Computed values

Q: What does HSE06 ΔSCF on r2SCAN+rVV10 geometries give for an N atom (bonded to 2 C and Hf, and to Si of the surface) of intact adsorbed Hf(NEt2)4 on amorphous SiO₂ surface with F at an areal density of 4.1 atoms/nm² (at a coverage of 0.69/nm²) (remark: its lab check passed, but had no case like this; one small patch, and a learned potential made the glass; the surface is metastable, as it has a lower form)?
A: The core-level N 1s binding energy (from the vacuum level of the adsorbate-free surface, calibrated to one measured line) is 404.86 eV.